Computed values

Formula & Space group & Functional & Result \\
\hline
V₃MoW & Cmcm & GAM & electronic DOS in a window of about ±0.4 eV centered on the Fermi energy 1.125 states/eV per atom; mixing enthalpy with respect to I4/mmm V₃W₂ and I4/mmm V₃Mo₂ 5.030 meV per atom \\
Sr2PdAl3 & P-6m2 & DFT (r2SCAN) & electronic DOS in a window of about ±0.4 eV centered on the Fermi energy 0.597 states/eV per atom; ω_max(Γ) of the simulation cell 372.2 cm-1 \\